DFT results

Calculations on a neutral In vacancy (site 1 of 2) in In2Al2BAs5 in R3m (40-atom cell) with r²SCAN (remark: doubtful: the moment doesn't fit the electron count, so bands are partly filled on this k-mesh) yield a total spin magnetic moment of the cell of 0.640 Bohr magnetons and a max. atomic spin moment m_s of 0.093 Bohr magnetons.
Calculations on a neutral Pd-on-Pt antisite in Sc4Pt2PdCu in R-3m (32-atom cell) with r²SCAN yield an average nearest-neighbor outward relaxation at the defect site of 0.010 Å and a max. displacement of host atoms of 0.019 Å.
With r²SCAN, we obtain for a (11-20) thin film of Ni3GeSi (~8 Å thick, indexed on the ordered crystal's axes, outermost Ge replaced by Pd) a workfunction of 5.0 eV.
Calculations on Ni6Au2Sn4BiSb in P1 with DFT-LDA yield a near-Fermi-level density of states (DOS, window half-width ≈ 0.4 eV) of 0.522 states/eV per atom.
With r2SCAN-L, we obtain for the (10-10) surface plane of PdScY in #189 (slab thickness = 18.3 Å) (remark: doubtful: it includes the strain energy of another functional's geometry) a surface energy γ of 1.2 J/m².
With r²SCAN, we obtain for neutral Ca(Cu) in Cu2Pt3Ca in #191 (calculated in a cell of 36 atoms) a near-Fermi-level density of states (DOS, window half-width ≈ 0.4 eV) of 0.465 states/eV per atom.
With HSE, we obtain for magnesium hafnate (MgHfO3) in #148 (remark: doubtful: two programs disagree under PBEsol) a CBM effective mass of 1.82 m_e.
With rVV10, we obtain for ScBi2SbTe6 in Pm a min. optical phonon freq. at Γ (imag. as negative) of 38.22 cm^-1.
Calculations on neutral Sc(In) (4-fold site) in In2ScS4 in #74 (calculated in a cell of 28 atoms) with DFT-LDA yield a near-Fermi-level density of states (DOS, window half-width ≈ 0.4 eV) of 0.390 states/eV per atom.
Calculations on a (11-20) thin film of InCdTlBr6 (with a thickness of about 10 Å) with HISS+SOC yield an E_vac − E_VBM of 7.8 eV.
Calculations on Pt3Cu2Al3 in P4mm with r2SCAN+rVV10 yield a near-Fermi-level density of states (DOS, window half-width ≈ 0.4 eV) of 0.342 states/eV per atom.
Calculations on the (010) surface plane of double perovskite TiNiLa2O6 (slab thickness = 11.1 Å) with optPBE-vdW (remark: doubtful: it includes the strain energy of another functional's geometry) yield a surface energy γ of 1.2 J/m².
Calculations on neutral V(Te) (site 1 of 2) in Hf5S6Se2Te2 in #8 (30-atom supercell, referenced to the pure elements) with rVV10 (remark: doubtful: it relaxed to a cell whose proportions differ from the given one's by over 8%) yield a formation energy E_f of 2.6 eV.
Calculations on Hg2GeSiP4 in #82 with GGA-PBEsol yield an atomic volume of 22 Å^3/atom.
With SevenNet-l3i5 (machine-learned potential), we obtain for Pt(Pd) (site 2 of 3) in ZnPd4Ba2As3 in #115 (substituted fraction x = 1/16) (remark: doubtful: the cells may differ in a second way, such as a distortion that only some of them made, so their differences needn't come from the stated change) a substitutional energy of 0.0 eV.
Calculations on the (010) surface plane of Ba2CN2I2 in #12 (slab thickness = 9.5 Å) with r2SCAN+SOC (remark: doubtful: it includes the strain energy of another functional's geometry) yield a surface energy γ of 0.3 J/m².
Calculations on the (110) surface plane of HfInAgS3 in #63 (slab thickness = 10.5 Å) with r²SCAN yield an E_vac − E_VBM of 5.4 eV.
Calculations on Cs2LiDyBr6 in P4/mmm with r²SCAN yield a max. atomic spin moment m_s of 4.799 Bohr magnetons.
With r2SCAN+rVV10, we obtain for the (110) surface plane of LiCsSeO4 in #216 (slab thickness = 14.4 Å) a surface energy γ of 0.4 J/m².
With GGA-PBEsol, we obtain for the (100) surface plane of CaBa2B2S6 in #12 (slab thickness = 14.9 Å) a surface energy γ of 0.5 J/m².
Calculations on the (001) surface plane of Y2MgS3 in #139 (slab thickness = 8.2 Å) with GGA-PBEsol (remark: doubtful) yield a workfunction of 2.0 eV.
Calculations on calcium zirconium trioxide (CaZrO3) in #148 with HSE yield a theoretical lowest direct bandgap of 6.596 eV.
With HSE, we obtain for AgBaO2 in #123 a theoretical energy separation between the highest filled and lowest empty states of 0.000 eV.
With MS-B86bl, we obtain for In substituting for Ga in GaAl5 in P-6m2 (1 in 4) (remark: doubtful: it includes the strain energy of another functional's geometry) a substitutional energy of 0.5 eV.
Calculations on ZnHgMg2S4 in #121 with HSE yield an enthalpy of formation of -1.1 eV/atom.
With DFT-LDA, we obtain for Au2Ni2Co2Mn2N in #69 a near-Fermi-level density of states (DOS, window half-width ≈ 0.4 eV) of 0.920 states/eV per atom, a spin polarization P close to the Fermi level of -15.83 % and a max. atomic spin moment m_s of 2.867 Bohr magnetons.
Calculations on neutral Nb(i) in ReMo2NbS8 in #44 (24-atom supercell, referenced to the pure elements) with r²SCAN (remark: doubtful: it includes the strain energy of another functional's geometry) yield a formation energy E_f of 0.4 eV.
With GGA-PBEsol, we obtain for the (110) surface plane of Bi2In3Ba in #12 (slab thickness = 10.6 Å) a near-Fermi-level density of states (DOS, window half-width ≈ 0.2 eV) of 0.414 states/eV per atom.
With r²SCAN, we obtain for AlIn4AsSb4 in #44 (remark: doubtful: the gap is so narrow that the bands may be inverted) a CBM effective mass of 0.02 m_e.
Calculations on lanthanum monosilicide (LaSi) in #63 with r2SCAN+D3(BJ) yield a near-Fermi-level density of states (DOS, window half-width ≈ 0.4 eV) of 0.637 states/eV per atom.
Calculations on the (10-10) surface plane of lead monoselenide (PbSe) in #194 (slab thickness = 10.9 Å) with DFT-LDA (remark: doubtful: the gap is so narrow that the bands may be crossed or inverted) yield a theoretical band gap of 0.1 eV. Experiment gives bulk PbSe (NaCl type, Fm-3m) a band gap of 0.26 eV (at L).
With HSE, we obtain for the (100) surface plane of Cd3BeTe4 in #121 (slab thickness = 12.5 Å) an E_vac − E_VBM of 5.9 eV.